Calculated properties

monoclinic InKRb₂F₆ (P2₁/c) by r²SCAN → electrons per atom (filled shells, In 5p) 0.5, band centre from the valence band top (filled shells, In 5p) -1.76 eV, electrons per atom (filled shells, F 2p) 5.7, band centre from the valence band top (filled shells, F 2p) -0.68 eV